At the r2SCAN meta-GGA level, the (100) surface of ScRuGe2 (Pbam) (ending in 2 Sc over ScGe2) shows a Sc surface-atom displacement along the outward normal, referenced to the slab center of -0.19 Å.
According to r2SCAN meta-GGA, a ZnSrSbF(101) slab (No. 129) (Sr termination above ZnF) has a Sr surface-atom displacement along the outward normal, referenced to the slab center of -0.35 Å.
According to r²SCAN+U, the (0001) surface of WMoF6 (R-3) (ending in half a plane of Mo over 3 F) has a Mo surface-atom displacement along the outward normal, referenced to the slab center of -1.03 Å.
At the r2SCAN meta-GGA level, an InCo₂Np₂(100) slab (No. 127) (half a layer of In termination above Co) shows an In surface-atom displacement along the outward normal, referenced to the slab center of 0.02 Å.
At the r2SCAN meta-GGA level, an IrNb(001) slab (No. 51) (Nb termination above 2 Ir) shows a Nb surface-atom displacement along the outward normal, referenced to the slab center of -0.22 Å.
At the r2SCAN meta-GGA level, an AlBa₃O₄F(010) slab (No. 62) (Ba termination above O) shows a Ba surface-atom displacement along the outward normal, referenced to the slab center of -0.14 Å.
At the r2SCAN meta-GGA level, a 6H-ZnS(101̄0) slab (ZnS termination above ZnS) shows a S surface-atom displacement along the outward normal, referenced to the slab center of 0.21 Å.
According to r2SCAN meta-GGA, a Mo₂EuTlO₈(201) slab (No. 126) (O (out of Mo₂O₂) termination above Tl (out of TlEu), O, half a layer of Mo₂O₂, O, O, Eu (out of TlEu), O, O, O, Mo₂O (out of Mo₂O₂) and O) has an O surface-atom displacement along the outward normal, referenced to the slab center of 0.09 Å.